DFT results

Pt4FeAl3 (space group P3m1) / MACE-MPA-0 (machine-learned potential) / volume: 14.8 Å³/atom
orthorhombic HfTiO₄ (space group No. 26), biaxial ε∥ = +1.5%, (100) plane / r²SCAN (remark: without LO-TO splitting) / highest zone-center phonon: 961 cm-1
Sb2OS2, sheet, +2.4% uniaxial strain in its plane, at right angles to a shortest lattice vector / PBEsol+D3 / ionization potential: 5.31 eV
hexagonal EuCo₂Al₉ (space group No. 191) / r²SCAN / density of states within about 0.4 eV of the Fermi level: 0.441 states/eV per atom / spin polarisation near the Fermi level: 61.61 % / largest spin moment on one atom: 6.566 μB
monoclinic WCrO₆ (space group No. 4) / PBEsol (remark: doubtful) / hole mass (harmonic mean over directions): 1.505 m_e
chalcopyrite ZnGeAs₂ / WC (remark: doubtful: the gap is so narrow that the bands may be crossed or inverted) / calculated band gap: 0.11 eV [measured: band gap 1.16 eV (thermal gap, extrapolated to 0 K, conductivity)]
TaNbVN3 (space group P3m1) / SevenNet-l3i5 (machine-learned potential) / formation energy: -1.03 eV/atom
zinc-blende BeSe (space group F-43m), +4.5% shear strain between [110] and [001] / AM05 / calculated smallest direct gap: 3.981 eV [measured: unstrained BeSe (zincblende, F-43m): smallest direct gap 5.5 eV (direct gap at zone centre)]
InBN2 (space group P-6m2) / SCAN / volume: 11.6 Å³/atom
beta-quartz GeO₂ / MACE-MPA-0 (machine-learned potential) / energy relative to the Pccn structure: 4.63 meV/atom
orthorhombic PbSiGe₆ (space group No. 38), -1.6% strain applied along the [010] axis / PET-OMat-S (machine-learned potential) / energy relative to the unstrained cell: 1.731 meV/atom / uniaxial stress, positive in tension: -1.371 GPa
rhombohedral FeCoNi₂ (space group No. 166) / EAM (force field) / elastic constant C44: 54.09 GPa / Poisson's ratio (Hill average): 0.327 / longitudinal speed of sound in a polycrystal: 5.295 km/s / transverse speed of sound in a polycrystal: 2.687 km/s / elastic Debye temperature: 401.8 K